{"compound": "TiRhZn", "space_group": "P-3m1", "system": "(0001)-oriented surface", "method": "RPBE", "CO adsorption energy (RPBE) [eV]": -1.094}
{"compound": "RhIn3", "space_group": "P42/mnm", "system": "(111) surface", "method": "RPBE", "CO adsorption energy (RPBE) [eV]": -1.48, "COOH adsorption energy (RPBE) [eV]": -0.63, "CO adsorption energy minus COOH adsorption energy using the RPBE functional [eV]": -0.86}
{"compound": "Ti2MoIn", "space_group": "Fm-3m", "system": "(110)-oriented surface, slab: large", "method": "RPBE", "CO adsorption energy (RPBE) [eV]": -1.981}
{"compound": "Sb3Te4", "space_group": "R-3m", "system": "(0001)-oriented surface", "method": "RPBE", "CO adsorption energy (RPBE) [eV]": -0.01}
{"compound": "Sr3Ag2Ge3", "space_group": "Cmcm", "system": "(100) surface", "method": "RPBE", "CO adsorption energy (RPBE) [eV]": -0.78}
{"compound": "Ta2Fe3Ga", "space_group": "P6_3/mmc", "system": "(0001)-oriented surface", "method": "RPBE", "CO adsorption energy (RPBE) [eV]": -1.581}
{"compound": "Zr2InN", "space_group": "P63/mmc", "system": "(10-10) surface", "method": "RPBE", "CO adsorption energy (RPBE) [eV]": -1.15}
{"compound": "SrNiAl2", "space_group": "Cmcm", "system": "(010)-oriented surface", "method": "RPBE", "CO adsorption energy (RPBE) [eV]": -1.26}